At the HISS level, Pb4SSe3 (No. 12) shows a computed smallest direct gap of 0.957 eV.